Calculated properties

According to r2SCAN meta-GGA, a (010) slab of CuBSSe (Cc) (7.2 Å thick film) has an ionisation energy of 5.25 eV.

At the r2SCAN meta-GGA level, the (100) surface of K2CaBr4 (C2/m) (12.2 Å film) shows an ionisation energy of 6.43 eV.

At the DFT-LDA level, a (010) slab of HgCd3Se4 (Pmn2_1) (14.9 Å thick film) shows an ionisation energy of 5.66 eV.

According to DFT (PBEsol), a (010) slab of NiZr2S4 (Cm) (7.3 Å thick film) has an ionisation energy of 4.68 eV.

According to r2SCAN meta-GGA, the (110) surface of CsBr2 (I4/mmm) (13.8 Å film) has an ionisation energy of 5.84 eV.

According to SCAN+rVV10, the (11-20) surface of InGaAl3Sb5 (R3m) (6.6 Å film) has an ionisation energy of 4.99 eV.

At the MS-B86bl level, an ultrathin sheet of GaInTe2 (P-3m1) (2L) shows an ionisation energy of 4.98 eV.

According to HSEsol+SOC, the (010) surface of PbSn5Se6 (C2/m) (19.0 Å film) has an ionisation energy of 4.54 eV.